According to HSE06 hybrid DFT, a Hf substitutional on Ta (11-fold site) in TaRuB (Pmma) (sublattice concentration 1/12) (remark: doubtful: the cell isn't fully relaxed) has a density of states within about 0.4 eV of the Fermi level of 0.276 states/eV per atom.